{"compound": "KAg3Al2", "space_group": "Cmcm", "system": "(530) surface", "method": "DFT-r2SCAN", "surface formation energy [J m⁻²]": 0.74}
{"compound": "ThHg₂", "space_group": "No. 194", "method": "optB86b-vdW", "D_calc [g cm⁻³]": 13.76, "energy relative to the most stable decomposition products [meV/atom]": -22, "Fermi-level density of states [per eV per atom]": 0.57}